Calculated properties

Q: What does r²SCAN+U give for monoclinic Sr5Ca3Mn4Fe4O24 (space group Cm, No. 8)?
A: The avg. Bader charge (Sr) is 1.62 e, the avg. Bader charge (Ca) is 1.63 e, the avg. Bader charge (Mn) is 2.00 e, the avg. Bader charge (Fe) is 1.97 e and the avg. Bader charge (O) is -1.20 e.

Q: What does r²SCAN give for monoclinic KH2PO4 (space group P2_1/c, No. 14)?
A: The avg. Bader charge (K) is 0.90 e, the avg. Bader charge (H) is 0.67 e, the avg. Bader charge (P) is 3.87 e and the avg. Bader charge (O) is -1.53 e.

Q: What does r²SCAN give for monoclinic Li2EuGeO2S2 (space group C2, No. 5)?
A: The avg. Bader charge (Li) is 0.90 e, the avg. Bader charge (Eu) is 1.55 e, the avg. Bader charge (Ge) is 1.92 e, the avg. Bader charge (O) is -1.43 e and the avg. Bader charge (S) is -1.20 e.

Q: What does r²SCAN give for rhombohedral Cs2MgZn3F12 (space group R-3m, No. 166)?
A: The avg. Bader charge (Cs) is 0.95 e, the avg. Bader charge (Mg) is 1.79 e, the avg. Bader charge (Zn) is 1.69 e and the avg. Bader charge (F) is -0.73 e.

Task: estimate the r²SCAN+rVV10 result for orthorhombic Sr2Pd2Bi3 (space group Cmcm, No. 63).
Answer: avg. Bader charge (Sr) 1.36 e, avg. Bader charge (Pd) -0.56 e and avg. Bader charge (Bi) -0.54 e

Task: estimate the r²SCAN result for tetragonal BaCu4Si2 (space group I4/mcm, No. 140).
Answer: avg. Bader charge (Ba) 1.17 e, avg. Bader charge (Cu) -0.14 e and avg. Bader charge (Si) -0.30 e

Q: What does r²SCAN give for monoclinic Mg8In2Ga (space group C2/m, No. 12)?
A: The avg. Bader charge (Mg) is 1.02 e, the avg. Bader charge (In) is -2.44 e and the avg. Bader charge (Ga) is -3.29 e.

Q: What does r²SCAN give for Mo2CrSi (space group Ama2)?
A: The avg. Bader charge (Mo) is 0.10 e, the avg. Bader charge (Cr) is 0.49 e and the avg. Bader charge (Si) is -0.69 e.